DFT results

[rVV10] trigonal Lu₂Ge₂O₅ [P3̄m1, trigonal]: density = 7.299 g/cc, avg. NN distance rNN = 2.292 Å, unit-cell edge length a = 3.433 Å, length of lattice vector c = 12.82 Å, average nearest-neighbor distance at the 3-coordinate Lu site = 2.125 Å